ωB97M-V/C-PCM//B3LYP-D4 gives the aqueous cleavage of the Si-C bond of Si(OH)3-C2H5 (a cluster model of a low-k film, as made or after a plasma) by water (3 further explicit waters, in pure water, dissociative path) (remark: this method missed its lab check) a ΔG(separated reactants → reactant complex) at 25 °C of 11.9 kJ mol⁻¹, a Gibbs energy of the first transition state relative to the separated reactants (Si-C breaks and 3 H transfers, 25 °C) of 210.6 kJ/mol, a Gibbs energy of the reaction intermediate referenced to the infinitely separated reactants (after bond scission, with no group in its place, 25 °C) of 115.1 kJ mol⁻¹ and a ΔG(separated reactants → product complex) at 25 °C of -73.3 kJ mol⁻¹.

LC-ωPBE-D3(BJ)/SMD//B3LYP-D4 gives the aqueous cleavage of the B-O bond of [B(OH)3-OSiH3]⁻ (a cluster model of borosilicate glass) by acid hydrolysis with H3O⁺ (3 extra explicit H2O, [etchant] = 1 M, dissociative mechanism) (remark: this method missed its lab check) a ΔG(separated reactants → reactant complex) at 25 °C of -17.3 kJ mol⁻¹, a Gibbs energy of the first transition state relative to the separated reactants (B-O breaks, 25 °C) of 10.2 kJ/mol, a Gibbs energy of the reaction intermediate referenced to the infinitely separated reactants (after bond scission, with no group in its place, 25 °C) of -28.5 kJ mol⁻¹, a Gibbs energy at 25 °C of the second transition state, where the boron–oxygen bond forms, referenced to infinitely separated reactants of 4.1 kJ mol⁻¹ and a ΔG(separated reactants → product complex) at 25 °C of -4.2 kJ mol⁻¹.

ωB97M-V/C-PCM//B3LYP-D4 predicts that Si(CH3)2(NH2)–NHSiH3 + H2O (aqueous Si–N cleavage assisted by H3PO4, SiCN cluster model) (plus 3 explicit H2O, etchant conc. 1 M, proceeding associatively) (remark: this method missed its lab check) has a ΔG(separated reactants → reactant complex) at 25 °C of -7.5 kJ mol⁻¹, a Gibbs energy of activation Δ‡G for TS1 measured from the isolated reactants (formation of the Si-O bond, 25 °C) of 32.3 kJ mol⁻¹, a Gibbs energy change from the separated reactants to the first intermediate (adduct) at 25 °C of 14.8 kJ mol⁻¹, a G_rel of the 2nd TS (2 H transfers, T = 25 °C, zero at isolated reactants) of 42.2 kJ mol⁻¹, a G(INT2, adduct) − G(separated reactants) at 25 °C of -22.3 kJ mol⁻¹ and a ΔG(TS3, Si–N cleavage) vs. separated reactants at 25 °C of -11.9 kJ mol⁻¹.

DLPNO-CCSD(T)/CBS//B3LYP-D4 plus ωB97M-V/SMD solvation gives the aqueous cleavage of the Si-Si bond of Si(SiH3)(PH2)(OH)-SiH3 (a cluster model of silicon with phosphorus) by OH⁻ (plus 3 explicit H2O, etchant conc. 1 M, proceeding associatively) (remark: this method missed its lab check) a ΔG(separated reactants → reactant complex) at 25 °C of -22.3 kJ mol⁻¹, a Gibbs energy of activation Δ‡G for TS1 measured from the isolated reactants (formation of the Si-O bond, 25 °C) of 46.3 kJ mol⁻¹, a Gibbs energy change from the separated reactants to the first intermediate (adduct) at 25 °C of 1.7 kJ mol⁻¹, a Gibbs energy change from the separated reactants to transition state 2 (Si–Si bond scission) at 25 °C of 26.9 kJ mol⁻¹, a relative Gibbs energy ΔG of INT2 (bond cleaved, incoming group bound to the central atom, 25 °C, separated reactants as zero) of 3.1 kJ mol⁻¹ and a free energy of the H-transfer transition state TS3 relative to the isolated reactants at 25 °C of 7.7 kJ mol⁻¹.

ωB97M-V/C-PCM//B3LYP-D4 gives the EDA-assisted Si–Si hydrolysis step in aqueous silicon etching (cluster model SiH(SiH3)2-SiH3) (plus 3 explicit H2O, etchant conc. 1 M, proceeding associatively) (remark: this method missed its lab check) a ΔG(separated reactants → reactant complex) at 25 °C of 29.0 kJ mol⁻¹, a Gibbs energy of activation Δ‡G for TS1 measured from the isolated reactants (formation of the Si-O bond, 25 °C) of 69.3 kJ mol⁻¹, a Gibbs energy change from the separated reactants to the first intermediate (adduct) at 25 °C of 60.0 kJ mol⁻¹, a ΔG‡ measured from the separated reactants at 25 °C (TS2: Si–Si scission and H transfer) of 75.5 kJ mol⁻¹, a relative Gibbs energy ΔG of INT2 (bond cleaved, incoming group bound to the central atom, 25 °C, separated reactants as zero) of 71.8 kJ mol⁻¹ and a free energy of the H-transfer transition state TS3 relative to the isolated reactants at 25 °C of 82.4 kJ mol⁻¹.

PBE0-D3(BJ)/SMD//B3LYP-D4 predicts that HF-induced scission of the Si–O linkage of Si(OH)3-OH in the aqueous phase (no further explicit waters, etchant at 1 mol/L, associative path) (remark: this method missed its lab check) has a ΔG(separated reactants → reactant complex) at 25 °C of 3.6 kJ mol⁻¹, a free energy of TS1 (Si–F formation with H transfer) relative to the isolated reactants at 25 °C of 96.3 kJ mol⁻¹, a Gibbs free energy change for forming the intermediate adduct from the separated reactants at 25 °C of 8.2 kJ mol⁻¹ and a ΔG(separated reactants → product complex) at 25 °C of -32.6 kJ mol⁻¹.

DLPNO-CCSD(T)/CBS//B3LYP-D4 plus ωB97M-V/SMD solvation predicts that the aqueous reaction in which the HO2⁻ anion oxidizes the germanium–silicon bond of the SiGe model cluster GeH2(SiH3)-SiH3 (1 further explicit water, etchant at 1 mol/L, multistep oxidation) (remark: this method missed its lab check; with so few waters the separated reactants lie too high, so the etchant seems too reactive) has a ΔG(separated reactants → reactant complex) at 25 °C of 27.2 kJ mol⁻¹, a Gibbs energy of activation Δ‡G for TS1 measured from the isolated reactants (formation of the Si-O bond, 25 °C) of 32.0 kJ mol⁻¹, an intermediate Gibbs free energy w.r.t. reactants at infinite separation (unbroken bond, 25 °C) of -1.7 kJ mol⁻¹, a Gibbs energy of the second transition state relative to the separated reactants (Ge-O forms, Ge-Si breaks and O-O breaks, 25 °C) of 21.2 kJ/mol and a ΔG(separated reactants → product complex) at 25 °C of -422.6 kJ mol⁻¹.

ωB97M-V/C-PCM//B3LYP-D4 gives the aqueous cleavage of the Si-O bond of SiH2(OSiH3)-OSiH3 (a cluster model of hydrogen silsesquioxane) by acid hydrolysis with H3O⁺ (plus 3 explicit H2O, etchant conc. 1 M, proceeding associatively) (remark: this method missed its lab check; probably too high, as the hydronium must stay beside the bond) a ΔG(separated reactants → reactant complex) at 25 °C of 46.4 kJ mol⁻¹, a free energy of TS1 (Si–O formation with H transfer) relative to the isolated reactants at 25 °C of 81.4 kJ mol⁻¹, a Gibbs free energy change for forming the intermediate adduct from the separated reactants at 25 °C of 68.3 kJ mol⁻¹, a Gibbs free energy of TS2 (Si–O bond cleavage with H transfer) relative to the separated reactants at 25 °C of 78.9 kJ mol⁻¹ and a ΔG(separated reactants → product complex) at 25 °C of 58.0 kJ mol⁻¹.

PBE0-D3(BJ)/SMD//B3LYP-D4 gives the breaking of the silicon-silicon bond in Si(OH)3-SiH3 (a molecular model of silicon) by liquid water (associative route in pure H₂O, 6 explicit waters in addition to the reactants) (remark: this method missed its lab check) a ΔG(separated reactants → reactant complex) at 25 °C of 3.6 kJ mol⁻¹, a Gibbs free energy change for forming the intermediate adduct from the separated reactants at 25 °C of 71.1 kJ mol⁻¹, a ΔG‡ measured from the separated reactants at 25 °C (TS2: Si–Si scission and H transfer) of 83.8 kJ mol⁻¹ and a ΔG(separated reactants → product complex) at 25 °C of -89.7 kJ mol⁻¹.

PBE0-D3(BJ)/SMD//B3LYP-D4 predicts that the aqueous cleavage of the Si-O bond of Si(CH2SiH3)(OH)2-OSiH3 (a cluster model of a low-k film or a silane's monolayer) by OH⁻ (plus 3 explicit H2O, etchant conc. 1 M, proceeding associatively) (remark: this method missed its lab check) has a ΔG(separated reactants → reactant complex) at 25 °C of -18.7 kJ mol⁻¹, a Gibbs energy of activation Δ‡G for TS1 measured from the isolated reactants (formation of the Si-O bond, 25 °C) of 51.6 kJ mol⁻¹, a Gibbs free energy change for forming the intermediate adduct from the separated reactants at 25 °C of 29.7 kJ mol⁻¹, a Gibbs free energy change ΔG on going from the separated reactants to the second TS (Si–O scission) at 25 °C of 42.3 kJ mol⁻¹ and a ΔG(separated reactants → product complex) at 25 °C of -13.5 kJ mol⁻¹.

LC-ωPBE-D3(BJ)/SMD//B3LYP-D4 gives Si-N scission by HF (aqueous, H-rich nitride or polysilazane cluster model SiH2(NH2)-NHSiH3) (plus 3 explicit H2O, etchant conc. 1 M, proceeding associatively) (remark: this method missed its lab check) a ΔG(separated reactants → reactant complex) at 25 °C of 6.6 kJ mol⁻¹, a Gibbs energy of activation Δ‡G for TS1 measured from the isolated reactants (formation of the Si-F bond, 25 °C) of 15.2 kJ mol⁻¹, a Gibbs energy change from the separated reactants to the first intermediate (adduct) at 25 °C of -42.0 kJ mol⁻¹, a Gibbs free energy of TS2 (Si–O bond formation and 2 H transfers) relative to the separated reactants at 25 °C of 16.4 kJ mol⁻¹, a G(INT2, adduct) − G(separated reactants) at 25 °C of -47.5 kJ mol⁻¹ and a ΔG(separated reactants → product complex) at 25 °C of -69.0 kJ mol⁻¹.

ωB97M-V/SMD//B3LYP-D4 predicts that the Y-O bond-breaking step in wet etching of Y2O3 (modeled by the YCl2(H2O)-OY(OH)2(H2O) cluster) by liquid water (model with 3 extra explicit waters, bond hydrolysis in pure water) (remark: this method missed its lab check; includes the metal's uptake of water; the metal may hold too few waters; forms with a further bridge, which can be much lower, were left out) has a ΔG(separated reactants → reactant complex) at 25 °C of -89.1 kJ mol⁻¹, a Gibbs free energy of activation for Y–O bond cleavage at 25 °C relative to the separated reactants of -53.2 kJ mol⁻¹ and a ΔG(separated reactants → product complex) at 25 °C of -71.8 kJ mol⁻¹.